Computed values

Bi4TeS5 in Pnma | r2SCAN+rVV10 | heat of formation: -0.38 eV atom⁻¹
Bi1 O6 Pt1 Ti1 in P212121 | r2SCAN+rVV10 | heat of formation: -1.73 eV atom⁻¹
Ga2 Ni3 Sb4 in C2/m | r2SCAN+rVV10 | heat of formation: -0.24 eV atom⁻¹
GaSnSbSe5 in Pnma | r2SCAN+rVV10 | heat of formation: -0.39 eV atom⁻¹
Cu1 Na7 O24 Os4 Ta4 in R3 | r2SCAN+U | heat of formation: -2.16 eV atom⁻¹
Al2 In1 Mn1 in P4/nmm | r2SCAN | heat of formation: -0.17 eV atom⁻¹
Bi1 C3 Pd5 in Cm | r2SCAN | heat of formation: -0.09 eV atom⁻¹
CdAl3Sb5 in P3m1 | r2SCAN+rVV10 | heat of formation: -0.12 eV atom⁻¹
Au1 Ga3 O6 in P4/mbm | r2SCAN | heat of formation: -1.47 eV atom⁻¹
Mg2 O4 Si1 in Imma | r2SCAN | heat of formation: -2.92 eV atom⁻¹; vs lab value: Mg2 O4 Si1 (forsterite, Pnma): formation enthalpy = -2176.9 kJ/mol (298 K)
Ir1 U2 Zn3 in Cmcm | r2SCAN | heat of formation: -0.24 eV atom⁻¹
Ba3 Ni1 Te4 in Cmcm | r2SCAN | heat of formation: -1.61 eV atom⁻¹
O6 W1 Zn3 in C2/c | r2SCAN | heat of formation: -1.90 eV atom⁻¹
Ga1 O2 Sn1 in P-3 | r2SCAN+rVV10 | heat of formation: -1.60 eV atom⁻¹
ordered W0.5Mo1.5N3 in C2/m | r2SCAN | heat of formation: -0.40 eV atom⁻¹
Cr2 S5 Sn2 in P-1 | r2SCAN+rVV10 | heat of formation: -0.72 eV atom⁻¹
Cu3 In1 in P63/mmc, spin polarisation off | r2SCAN | heat of formation: -0.01 eV atom⁻¹
ordered Cd0.4Zn0.6O in Cmc21 | r2SCAN | heat of formation: -1.46 eV atom⁻¹
Hf1 Mn3 Rh4 in Im-3m | r2SCAN | heat of formation: -0.66 eV atom⁻¹
K1 N22 Ti22 in P4/mmm | r2SCAN | heat of formation: -1.84 eV atom⁻¹
K14(TeSe2)(PO4)4 in P1 | r2SCAN | heat of formation: -2.17 eV atom⁻¹
B2 Fe2 Ir1 Y1 in R-3m | r2SCAN | heat of formation: -0.45 eV atom⁻¹
Cu3 O4 Ta1 in P-1 | r2SCAN | heat of formation: -1.60 eV atom⁻¹
TaGa2Ge2 in P4mm, no spin | r2SCAN | heat of formation: 0.06 eV atom⁻¹